Calculated properties

C atom at an interstitial site inside a suspended 2H-WS2 monolayer by dielectric-dependent range-separated hybrid r²SCAN (remark: the same atoms are lower as another defect; a charge between them is left out, and may be lower; an unsure charge correction; such values missed their lab check) -> (0/2-) thermodynamic transition level above the valence band edge 3.07 eV, (0/2-) thermodynamic transition level below the conduction band edge -0.14 eV, (0/-2) charge transition level relative to the vacuum level -3.36 eV
bixbyite indium(III) oxide (Ia-3), (H(i) + C(O)) complex, lowest formation energy configuration for each q by DFT-r2SCAN (remark: not checked against measurements) -> (+/-) thermodynamic transition level above the valence band edge 1.67 eV, ∂(ε(+1/-1) − E_VBM)/∂P -5 meV/GPa, pressure coefficient of E_C − ε(+1/-1) 38 meV/GPa
hafnium orthosilicate (I41/amd), (H(i) + P(Si)) complex, lowest formation energy configuration for each q by DFT-HSE06 (remark: not checked against measurements) -> (0/2-) thermodynamic transition level above the valence band edge 6.02 eV, ∂(ε(0/-2) − E_VBM)/∂P 23 meV/GPa, pressure coefficient of E_C − ε(0/-2) 1 meV/GPa
C adatom defect in free-standing monolayer MoS2 (2H phase) by DFT-HSE06 (remark: the same atoms are lower as another defect; such values missed their lab check) -> (2+/+) thermodynamic transition level above the valence band edge -0.17 eV, (2+/+) thermodynamic transition level below the conduction band edge 2.39 eV, (+2/+1) charge transition level relative to the vacuum level -6.54 eV, (+/0) thermodynamic transition level above the valence band edge 0.78 eV, (+/0) thermodynamic transition level below the conduction band edge 1.44 eV, (+1/0) charge transition level relative to the vacuum level -5.60 eV
zinc-blende aluminium phosphide (F-43m), point defect Si(Al) by HSE06 + a hydrogenic model with r²SCAN's band mass (remark: not converged with the cell's size; this method missed its lab check) -> (+/0) thermodynamic transition level above the valence band edge 2.23 eV, (+/0) thermodynamic transition level below the conduction band edge 0.05 eV
zinc-blende gallium antimonide (F-43m), point defect C(Ga) by DD-RSH-CAM (remark: an unsure finite-size correction; a lower state may be missing; spin-orbit coupling matters here, and is left out; this method missed its lab check) -> (+/0) thermodynamic transition level above the valence band edge 0.39 eV, (+/0) thermodynamic transition level below the conduction band edge 0.62 eV, (0/-) thermodynamic transition level above the valence band edge 0.66 eV, (0/-) thermodynamic transition level below the conduction band edge 0.35 eV
Cu2O (Pn-3m), B on Cu's site by r²SCAN with HSE06 band edges (remark: spin-orbit coupling matters here, and is left out; the carriers probably lie mostly on the host's atoms) -> (2+/+) thermodynamic transition level above the valence band edge 0.39 eV, (2+/+) thermodynamic transition level below the conduction band edge 1.64 eV, (+/0) thermodynamic transition level above the valence band edge 0.95 eV, (+/0) thermodynamic transition level below the conduction band edge 1.08 eV
cubic gallium(III) arsenide, point defect Ir(i), μ_tot(q = +1) = 2 μB, μ_tot(q = 0) = 1 μB, q = +1 in a metastable atomic configuration by DFT-r2SCAN (remark: the spin is unsure; this method missed its lab check) -> (+/0) thermodynamic transition level above the valence band edge 0.21 eV, (+/0) thermodynamic transition level below the conduction band edge 0.75 eV
baddeleyite (zirconium dioxide), point defect Re(Zr), total spin moment of 0 μB in the +3 charge state and 1 μB in the +2 charge state by DD-r²SCAN -> (3+/2+) thermodynamic transition level above the valence band edge 1.68 eV, (3+/2+) thermodynamic transition level below the conduction band edge 4.33 eV
wurtzite AlN (P63mc), Ru on Al's site, net spin 2 μB at charge -1 and 3 μB at charge -2 by DFT-r2SCAN (remark: the spin is unsure; this method missed its lab check) -> (-/2-) thermodynamic transition level above the valence band edge 3.71 eV, (-/2-) thermodynamic transition level below the conduction band edge 1.19 eV
4H-silicon carbide, point defect Co(i), μ_tot(q = +1) = 2 μB, μ_tot(q = 0) = 1 μB, q = +1 in a metastable atomic configuration by DFT-r2SCAN (remark: one charge is never the lowest (negative U); this method missed its lab check) -> (+/0) thermodynamic transition level above the valence band edge 0.97 eV, (+/0) thermodynamic transition level below the conduction band edge 1.64 eV
β-silicon nitride, point defect Ge(N), 3-fold Si-coordinated N site, mean distance 1.73 Å, total magnetic moment 1 μB for q = 0 and 0 μB for q = -1, metastable configuration for q = -1 by DFT-r2SCAN (remark: one charge is never the lowest (negative U); this method missed its lab check) -> (0/-) thermodynamic transition level above the valence band edge 3.57 eV, (0/-) thermodynamic transition level below the conduction band edge 1.41 eV
O-site N dopant in low-density a-InGaZnO4 (5.24 g/cc), at the oxygen site bound to gallium at 1.80 and 1.87 Å and to zinc at 1.95 Å before defect formation by DFT-HSE06 (remark: a learned potential made the glass; not checked against measurements, and a related check on crystals missed; one site in one model) -> (+/-) thermodynamic transition level above the valence band edge 1.36 eV
extra S atom at an interstitial site inside free-standing monolayer GaS by dielectric-dependent range-separated hybrid r²SCAN (remark: the same atoms are lower as another defect; such values missed their lab check) -> (-/2-) thermodynamic transition level above the valence band edge 4.16 eV, (-/2-) thermodynamic transition level below the conduction band edge 0.13 eV, (-1/-2) charge transition level relative to the vacuum level -3.17 eV
one N atom replacing one O atom in amorphous In-Ga-Zn oxide (In:Ga:Zn atomic ratio 5:1:3), O site originally coordinated by Ga (1.85 Å) and two Zn (1.94 and 1.95 Å) by DFT-r2SCAN (remark: a learned potential made the glass; not checked against measurements, and a related check on crystals missed; one site in one model) -> (+/-) thermodynamic transition level above the valence band edge 0.59 eV
one Co interstitial in porous carbon-doped oxide (SiCOH) with a methyl-to-Si ratio of 2/3, ensemble mean over amorphous models, lowest-energy site in each by HSE06 on r²SCAN geometries (remark: not checked against measurements; the glass is a bond-switching model) -> (2+/+) thermodynamic transition level above the valence band edge 2.25 eV
one N atom replacing one O atom in amorphous In-Ga-Zn oxide (In:Ga:Zn atomic ratio 2:1:3), at an O site with original Zn–O bonds of 1.94 and 1.97 Å and In–O bonds of 2.12 and 2.27 Å by DFT-HSE06 (remark: a learned potential made the glass; not checked against measurements, and a related check on crystals missed; one site in one model) -> (+/-) thermodynamic transition level above the valence band edge 1.44 eV
P adatom on free-standing monolayer black phosphorus by DFT-HSE06 (remark: such values missed their lab check) -> (+/0) thermodynamic transition level above the valence band edge 0.61 eV, (+/0) thermodynamic transition level below the conduction band edge 0.99 eV, (+1/0) charge transition level relative to the vacuum level -4.85 eV, (0/-) thermodynamic transition level above the valence band edge 1.19 eV, (0/-) thermodynamic transition level below the conduction band edge 0.41 eV, (0/-1) charge transition level relative to the vacuum level -4.27 eV
ordered Hf0.5Zr0.5O2 (Pc), point defect H(i), total spin moment of 0 μB in the +1 charge state and 1 μB in the 0 charge state by DFT-r2SCAN (remark: one charge is never the lowest (negative U); this method missed its lab check) -> (+/0) thermodynamic transition level above the valence band edge 4.40 eV, (+/0) thermodynamic transition level below the conduction band edge 0.07 eV
m-hafnia, point defect Re(Hf), total spin moment of 1 μB in the +2 charge state and 2 μB in the +1 charge state by DFT-r2SCAN (remark: this method missed its lab check) -> (2+/+) thermodynamic transition level above the valence band edge 1.29 eV, (2+/+) thermodynamic transition level below the conduction band edge 3.29 eV
interstitial oxygen in amorphous indium gallium zinc oxide (In:Ga:Zn = 3:2:1), site average by DFT-r2SCAN (remark: a learned potential made the glass; not checked against measurements, and a related check on crystals missed) -> (0/2-) thermodynamic transition level above the valence band edge 0.67 eV
2H-tungsten diselenide, point defect Ru(i) by r²SCAN+rVV10 with HSE06 band edges (remark: a lower state may be missing; less sure for a partly filled d or f shell; a charge may not be stable) -> (2+/+) thermodynamic transition level above the valence band edge 0.24 eV, (2+/+) thermodynamic transition level below the conduction band edge 1.26 eV, (-/2-) thermodynamic transition level above the valence band edge 1.21 eV, (-/2-) thermodynamic transition level below the conduction band edge 0.29 eV
isolated Cl adatom on an unsupported 1T-HfSe2 monolayer by rev-vdW-DF2 (remark: a shallow level, mostly set by the cell's size; depends on the cell's size; one charge is never the lowest in HSE06 (negative U); such values missed their lab check) -> (0/-) thermodynamic transition level above the valence band edge 0.18 eV, (0/-) thermodynamic transition level below the conduction band edge 0.39 eV, (0/-1) charge transition level relative to the vacuum level -5.51 eV
α-gallium(III) nitride, point defect Rh(Ga) by DFT-HSE06 (remark: less sure for a partly filled d or f shell; the host's gap may be too narrow) -> (2+/+) thermodynamic transition level above the valence band edge 0.88 eV, (2+/+) thermodynamic transition level below the conduction band edge 2.33 eV, (+/0) thermodynamic transition level above the valence band edge 1.45 eV, (+/0) thermodynamic transition level below the conduction band edge 1.76 eV, (0/-) thermodynamic transition level above the valence band edge 2.02 eV, (0/-) thermodynamic transition level below the conduction band edge 1.20 eV